Calculated properties

## MgMoTeO$_6$ (space group P2$_1$2$_1$2), point defect Tm$_{Te}$, growth conditions most conducive to defect formation
r²SCAN+rVV10 with HSE06 band edges results
formation energy in the +1 charge state with the Fermi level at the valence band maximum: 1.58 eV
formation energy in the 0 charge state with the Fermi level at the valence band maximum: 2.59 eV
formation energy in the -1 charge state with the Fermi level at the valence band maximum: 4.23 eV